Computed values

* BiNbO₆Pb₂ (Pmm2, No. 25): PBE0@PBE computed direct band gap 3.238 eV
* lanthanum yttriate (C2/m, No. 12), -2% (001) biaxial strain: r2SCAN computed direct band gap 4.599 eV